DFT results

Calculations on SiBrI$_2$(ads) → SiI$_2$(ads) + Br(ads) on Si-terminated C54-phase TiSi$_2$(111) with rev-vdW-DF2 (remark: this method missed its lab check) yield a forward activation barrier from the adsorbed reactant of 0.15 eV. With RPBE//rev-vdW-DF2, we obtain for Mo(CH$_3$)I$_3$(ads) → MoI$_3$(ads) + CH$_3$(ads) on Mo(110) (remark: DFT didn't follow the whole path; the saddle is mainly another motion than the bond's breaking; further bonds break past the saddle) a forward activation barrier from the adsorbed reactant of 0.53 eV. Calculations on the elementary step (CH$_3$)$_3$CN* → CH$_3$C(CH$_2$)(CH$_3$)N* + H* on Si-terminated MoSi$_2$(10$\bar{1}$1) (hexagonal phase) with r2SCAN+rVV10//rev-vdW-DF2 (remark: the same calculation in rev-vdW-DF2 missed its lab check; the surface itself rearranges) yield a forward activation barrier from the adsorbed reactant of 1.76 eV. Calculations on the transfer of CH$_2$C(CH)CH$_2$ from adsorbed Ru(CH$_2$C(CH)CH$_2$) onto the Al-terminated RuAl(100) surface leaving Ru as an adatom with rev-vdW-DF2 (remark: this method missed its lab check) yield a forward activation barrier from the adsorbed reactant of 0.81 eV. Calculations on the reaction C2H5* → C2H4* + H* on Al-terminated θ-CuAl2(001) precovered with 4.1 C2H5 per nm² (slab area 1.46 × 10⁻¹⁴ cm² per cell) with optB88-vdW//rev-vdW-DF2 (remark: the same calculation in rev-vdW-DF2 missed its lab check on clean surfaces' barriers; the surface itself rearranges) yield a forward activation barrier from the adsorbed reactant of 1.37 eV, an E$_{TS}$ − E(separately adsorbed products) of 1.19 eV and a ΔE$_{TS}$ relative to the clean surface (gas-phase reference for both) of 0.12 eV. Calculations on the reaction Cu(CF3C(O)CC(CF3)O)(hfac)* → Cu(hfac)* + CF3C(O)CC(CF3)O* on Cu(111) (hfac: hexafluoroacetylacetonate) with r2SCAN+rVV10//rev-vdW-DF2 (remark: the same calculation in rev-vdW-DF2 missed its lab check; the saddle has no imaginary mode on a rigid slab) yield a forward activation barrier from the adsorbed reactant of 0.17 eV. Calculations on SiH$_3$SiHSiH$_3$* dissociation to SiH$_3$SiH* + SiH$_3$* on NiSi$_2$(111)-Si with optB88-vdW//rev-vdW-DF2 (remark: the same calculation in rev-vdW-DF2 missed its lab check) yield a forward activation barrier from the adsorbed reactant of 0.62 eV. Calculations on the fragmentation CH$_3$NH$_2$(a) → CH$_3$(a) + NH$_2$(a) on (210)-oriented TiSi with silicon termination (axis convention b < c < a) with RPBE//rev-vdW-DF2 yield a forward activation barrier from the adsorbed reactant of 2.38 eV and an apparent activation energy relative to the gas-phase reactant of 1.59 eV.